DFT (PBEsol) run on CuCo₂GaTe₄ in No. 121 (remark: not the ground state; doubtful) finished: formation energy = 0.01 eV atom⁻¹
HSE06 hybrid DFT run on Mo₃Ru₃AgAl in No. 25, shear strain of +4.5% between the [010] and [001] directions (remark: doubtful: this method may have relaxed the cell to another structure than the given one) finished: DOS within ~0.2 eV of EF = 0.463 states/eV per atom, strain energy = -4.055 meV atom⁻¹, σ_shear = 0.464 GPa
MACE-MPA-0 (machine-learned potential) run on CoIn₂S₄ in No. 82 (remark: without LO-TO splitting) finished: highest phonon wavenumber at q = 0 (without LO–TO splitting) = 292 cm⁻¹
DFT (PBEsol) run on PbSn₂ZnTe₄ in No. 99 finished: V/N = 29.8 A^3/atom
rVV10 run on CO₂ in No. 15 finished: theoretical band gap = 6.06 eV
HSE06+D3(BJ) run on Hf2SnS5Te in P3m1 (remark: doubtful: it includes the strain energy of another functional's geometry) finished: formation energy = -1.28 eV atom⁻¹
r2SCAN meta-GGA run on Pb₃Zn₂S₅ in No. 139 finished: electron band mass = 0.21 m₀
HSE06 hybrid DFT run on HgAlN3O6 in R3 finished: ρ_calc = 2.484 g/cm3, average distance from each atom to its closest neighbor = 1.406 Å, a = 7.664 Å, lattice parameter c = 14.41 Å, average nearest-neighbor distance at the 6-coordinate Al site = 2.194 Å
HSE06 hybrid DFT run on RbLiZnS2 in I-4m2 finished: V/N = 22.0 A^3/atom
MACE-MPA-0 (machine-learned potential) run on In2SnGeTe4 in P-1, P-1 order finished: formation energy = -0.26 eV atom⁻¹
BEEF-vdW run on TaVPd₁₀ in No. 12 finished: V/N = 15.6 A^3/atom
r2SCAN meta-GGA run on Ti2CSi in P63/mmc finished: V/N = 12.9 A^3/atom